The Cl_Se-Cl_Se associate in 2H-tungsten(IV) selenide (2H phase, experimental lattice parameters, charge state 0, D3h symmetry) was studied in GGA-PBEsol (remark: the structure may be metastable in r2SCAN), where its mean distance from Cl to 3 W neighbours (for the other of the defect's two Cl) equals 2.501 Å and its mean distance from Cl to 3 W neighbours (for one of the defect's two Cl) equals 2.500 Å.